Computed values

RPBE predicts that an ordered alloy with V substituting for 1 of 8 Ti atoms in titanium nitride (Fm3̄m, No. 225) (neutral Ti7VN8 cell of symmetry Fm-3m) has an average lattice parameter a referred to the host unit cell of 4.261 Å.